Computed values

compound & symmetry & method & remark & result \\
\hline
cubic HfTi3C4 & Pm-3m & DFT (PBEsol) & - & DOS near EF (about ±0.4 eV) 0.163 states/eV per atom; Hill shear modulus 185.4 GPa; Young's modulus (Voigt–Reuss–Hill average) 449.1 GPa; ω_max(Γ) of the simulation cell 680.6 cm⁻¹; mixing enthalpy with respect to Fm-3m TiC and Fm-3m HfC 54.56 meV/atom; Poisson's ratio (Hill) 0.211 \\
tetragonal ZrInN2 & P4/mmm & DFT (LDA) & - & DOS near EF (about ±0.4 eV) 0.286 states/eV per atom \\
cubic Si4GeC3 & P-43m & DFT (r2SCAN) & doubtful & DOS near EF (about ±0.4 eV) 0.078 states/eV per atom \\
cubic IrPt3 & Pm-3m & DFT (PBE) & - & DOS near EF (about ±0.4 eV) 1.398 states/eV per atom \\